ωB97M-V with measured sublimation enthalpies and rev-vdW-DF2's formation energy of the solid run on reaction NbCl₅(g) + 13/2 SiH₂I₂(g) → NbSi₂(s) + 5/4 SiCl₄(g) + 13/4 SiI₄(g) + 13/2 H₂(g), per NbCl₅ consumed (remark: this method missed its lab check) finished: ΔH(298 K) of reaction = -3.61 eV